At the DFT-r2SCAN level, hexagonal MoB3P5 (space group P6_3mc, #186) (no spin) shows a density of 3.97 g/cm³ and a cohesive energy of 5.04 eV/atom. At the DFT-PBE level, tetragonal SrMnFe3As3 (space group P4/nmm, #129) shows a largest atomic moment of 3.38 μB, a magnetisation of 0.00 T, a size of the spin polarisation at Fermi level of 0.0 % and a lead of parallel spins over the best other order of -33 meV per magnetic atom. At the r2SCAN+D4 level, monoclinic TiTaTeI7 (space group P2, #3) shows a density of 5.54 g/cm³ and an energy above competing phases of 51 meV/atom. According to r2SCAN linear response, mean field, SrFe2O3Cl2 (space group Immm) has a mean-field Néel temperature by linear response of 1003 K.